Calculated properties

According to LDA, tetragonal Al5PdCo4 in P4/mmm, No. 123 has a calculated VBM–CBM gap of 0.00 eV. At the r²SCAN+rVV10 level, a (001)-oriented tetragonal Ni8Sb surface in I4/mmm, No. 139 (7.2 Å thick) (remark: doubtful: it includes the strain energy of another functional's geometry) shows a surface formation energy of 2.36 J/m2. At the SOGGA level, the point defect Rh_V in paramontroseite vanadium(IV) oxide (1 of 8 replaced) (remark: doubtful: it includes the strain energy of another functional's geometry) shows a ΔE_sub of 4.33 eV. At the r²SCAN+SOC level, Pb substituting for Al (next to 7 Al, 3 Ir and 1 Ti) in TiIr2Al8 in Immm (4.17% Pb) (remark: doubtful: the average over energy may be far from the value at the Fermi level itself, and can even change the other way) shows a density of electronic states g(E) within roughly 0.4 eV on either side of the Fermi level of 0.273 states/eV per atom. According to HSE06, the point defect In_i⁰ in tetragonal InZnAg5 in P4/mmm, No. 123 (28-atom simulation cell, with respect to the elemental phases) (remark: doubtful: it includes the strain energy of another functional's geometry) has an energy of formation of -0.79 eV. According to HSE06, BaCu2Ga5 in Immm has a density of electronic states g(E) within roughly 0.2 eV on either side of the Fermi level of 0.280 states/eV per atom. At the PBEsol+D3(BJ) level, the point defect V_O⁰ (next to 2 Mg and 4 Zn) in orthorhombic ordered Mg0.375Cd0.375Zn0.25O in Amm2, No. 38 (32-atom simulation cell, with respect to the elemental phases) (remark: doubtful: it includes the strain energy of another functional's geometry) shows an energy of formation of 5.41 eV. At the r2SCAN level, HfZrTa4 in F-43m shows a length of lattice vector a of 7.833 Å. According to r2SCAN, tetragonal In3AuZr4 in P4/mmm, No. 123 has a density of electronic states g(E) within roughly 0.2 eV on either side of the Fermi level of 0.641 states/eV per atom. According to DD-PBE0, the point defect Ge_Al (site 2 of 2) in rhombohedral Al2B4N5As in R3, No. 146 (1 of 8 replaced) has a calculated widest band gap in the vicinity of the Fermi level of 3.624 eV, a calculated ε(lowest unoccupied) − ε(highest occupied) of 0.000 eV, a total magnetic moment per cell of 1 μ_B and a maximum spin magnetic moment on a single atom of 0.037 μ_B. According to PBEsol, tetragonal CuPdV3 in I4mm, No. 107 (remark: without LO-TO splitting) has a maximum zone-center phonon frequency (no LO-TO splitting) of 316 cm^-1. At the r2SCAN level, the point defect Sb_Bi (site 1 of 2) in rhombohedral Bi2MnGeS6 in R3, No. 146 (1 of 6 replaced) (remark: not the ground state; doubtful: the cells may be in different spin or electronic states, so their differences needn't come from the stated change) shows a lattice volume change on a per-atom basis of -1.125 %. At the optB88-vdW level, a (101)-oriented tetragonal Ti4SiBi2 surface in I4/mcm, No. 140 (4.4 Å thick) shows a calculated VBM–CBM gap of 0.00 eV. According to SevenNet-l3i5 (machine-learned potential), orthorhombic Ni2Pr2ON3 in Fmmm, No. 69 (remark: doubtful: it relaxed to a cell whose proportions differ from the given one's by over 8%) has a θD^el of 425.3 K. According to SevenNet-0 (machine-learned potential), monoclinic Sc3TeSe in P2_1/m, No. 11 has a min. optical phonon freq. at Γ (imag. as negative) of 42.21 cm^-1. At the r2SCAN level, a (10-11)-oriented rhombohedral Ni2Se3 surface in R-3c, No. 167 (5.0 Å thick) shows a surface formation energy of 0.53 J/m2.